crystal & symmetry & case & theory & remark & result \\
\hline
ordered Mg0.25Zn0.25Cd0.5O & Pmmm, No. 47 & - & DFT (LDA) & doubtful: it includes the strain energy of another functional's geometry & energy of mixing from MgCd3O4 and MgZn3O4 in the Pmmm structure 87.70 meV/atom \\
Fe3Co4 & Fmmm & - & DFT-r2SCAN & - & density of states within about 0.4 eV of the Fermi level 0.735 states/eV per atom; spin polarisation near the Fermi level -63.68 %; largest spin moment on one atom 2.897 μB \\
ZrSnS3Se & Pmn21 & - & PET-OMat-S+D3(BJ) (machine-learned potential) & - & volume 23.2 Å³ per atom \\
AuIn3SbSn & Pmm2, No. 25 & Bi replacing Sn, 1-in-4 replacement & HISS & - & density of states within about 0.4 eV of the Fermi level 0.398 states/eV per atom \\
(10-10)-oriented CoF6Sn surface & R-3, No. 148 & 6.0 Å thick layer & DFT-r2SCAN & - & ionization energy 7.41 eV \\
ordered Zr0.5Ti1.5N & Amm2, No. 38 & neutral vacancy on the N sublattice (next to 5 Ti and 1 Zr), supercell size: 24 atoms & DFT-HSE06 & - & density of states within about 0.4 eV of the Fermi level 0.414 states/eV per atom \\
AgCaGa4 & C2/m, No. 12 & - & TM & doubtful: it includes the strain energy of another functional's geometry & formation energy -0.25 eV per atom \\
CaZnSi & P63/mmc & Ni substituting for Zn, 1 in 8 & DFT (LDA) & doubtful: it includes the strain energy of another functional's geometry & substitution energy 0.05 eV \\
AgCs2CuO2 & Fmmm, No. 69 & - & DFT-r2SCAN & doubtful & hole mass (harmonic mean over directions) 3.328 m_e \\
GeRhRuTa & - & thin film exposing the (100) face, around 8 Å in thickness & rev-vdW-DF2 & - & work function 4.78 eV \\
NaBC & P-6m2 & Ge substituting for B, 1 in 12 & MS-PBEl & doubtful: it includes the strain energy of another functional's geometry & substitution energy 2.76 eV \\
ZrCo2BSi & I4mm & Al substituting for B, 1 in 5 & DFT-r2SCAN & - & density of states within about 0.4 eV of the Fermi level 0.474 states/eV per atom \\
FIn2NSr6 & Fm-3m, No. 225 & - & DFT-r2SCAN & - & lattice constant a 10.58 Å \\
alpha-zirconium nitride chloride & Pmmn, No. 59 & isolated sheet, layer count 1 & TM & - & electron effective mass 0.34 electron masses \\
Hf3PtS8 & - & neutral vacancy on the Hf sublattice (site 1 of 2) in a sheet, supercell size: 36 atoms & DFT-PBEsol & doubtful: the moment doesn't fit the electron count, so bands are partly filled on this k-mesh & net spin moment of the cell 1 μB; largest spin moment on one atom 0.137 μB \\
Ag3Al8Au4Pt & P1, No. 1 & - & DFT-HSE06 & - & volume 16.9 Å³ per atom \\
PtPd2Cu & Cmcm & - & DFT-PBEsol & - & elastic Debye temperature 290.3 K \\
Co3Fe4 & - & thin film exposing the (001) face, parent-cubic {100} orientation, thickness of about 10 Å, with replacement of the outermost iron by chromium & WC & - & density of states within about 0.2 eV of the Fermi level 1.121 states/eV per atom; spin polarisation near the Fermi level 36.54 %; largest spin moment on one atom 2.761 μB \\
InGa5P3As3 & Pmm2 & - & DFT-r2SCAN & - & lattice constant a 3.980 Å; lattice constant b 11.96 Å; lattice constant c 5.636 Å \\
InSbSe & Pm, No. 6 & isolated sheet, 2L & HSE06+D3 & - & calculated band gap 1.51 eV \\
ordered In0.5Ga0.5P0.75Sb0.25 & P3m1, No. 156 & Ge replacing P (site 1 of 3), 1-in-12 replacement & DFT-HSE06 & - & calculated gap between filled and empty levels 0.000 eV \\
ordered Mg0.5Zn0.5Se & Cm, No. 8 & neutral vacancy on the Se sublattice (site 5 of 8), 32-atom cell, μ_i = μ_i(pure element) & r²SCAN+D4 & - & formation energy 3.97 eV \\
MgBi2O6 & P42/mnm & Pb substituting for Bi, 25% Pb & DFT (LDA) & - & calculated gap between filled and empty levels 0.000 eV \\
CoIn8 & P31m, No. 157 & neutral vacancy on the In sublattice (next to 1 Co and 8 In), supercell of 27 atoms, under indium-rich conditions & SevenNet-l3i5 (machine-learned potential) & - & formation energy 0.26 eV \\
GaIr2Ti & P4/mmm, No. 123 & - & DFT-r2SCAN & - & lattice constant a 4.081 Å; lattice constant c 3.451 Å \\
(010)-oriented Al5Ru6Ti surface & Cmmm, No. 65 & 6.3 Å thick layer & HISS & - & calculated band gap 0.00 eV \\
CdHgAsBr & Pmma & sheet, 2 layers & HSE06+D3 & - & cleavage energy 0.27 J/m² \\
As2GeLa4 & I-42d, No. 122 & Pb replacing Ge, 1-in-4 replacement & r²SCAN+rVV10 & - & density of states within about 0.4 eV of the Fermi level 0.761 states/eV per atom \\
AlPd7 & Fm-3m, No. 225 & neutral vacancy on the Pd sublattice (next to 12 Pd), supercell of 32 atoms, under aluminum-rich conditions & mBEEF & doubtful: it includes the strain energy of another functional's geometry & formation energy 0.90 eV \\
In2Mg6Pt & P31m, No. 157 & Co replacing Pt, 1-in-6 replacement & DFT-HSE06 & - & substitution energy 3.36 eV \\
ordered Ga1.5Al0.5NP & R3m, No. 160 & - & DFT-r2SCAN & - & density of states within about 0.2 eV of the Fermi level 0.060 states/eV per atom \\
Ge5Si & C2/m, No. 12 & - & DFT-HSE06 & - & volume 22.4 Å³ per atom \\